Sr3Rh2 in R-3 / r²SCAN / volume per atom: 29 A^3/atom
Cu4Ni2P6Sr3 in Immm, no. 71 / r²SCAN / mass per unit volume: 5.42 g/cc / energy relative to the most stable decomposition products: 41 meV atom⁻¹ / crystal binding energy relative to isolated atoms: 4.08 eV per atom / N(E_F): 0.37 per eV per atom